Calculated properties

NiAs-type AlAs [P63/mmc], neutral Al vacancy, 72-atom cell, As-rich
functional: revPBE+D3(BJ)
remark: doubtful: it includes the strain energy of another functional's geometry
formation enthalpy: 1.49 eV

BaTiSi3O9 [P-6c2], neutral Li interstitial, 28-atom cell
functional: B3LYP
calculated largest gap near E_F: 3.449 eV
net spin magnetic moment per cell: 1 μB
highest spin magnetic moment among all atomic sites: 0.683 μB